DFT results

Within DD-RSH-CAM, Co on C's site in 4H-SiC (P63mc) (on the 2a site with 4 Si neighbours at a mean 1.89 Å) (remark: this method missed its lab check on levels) is found to have a free-to-bound emission linewidth at room temperature (electron capture in charge state +2) of 0.44 eV.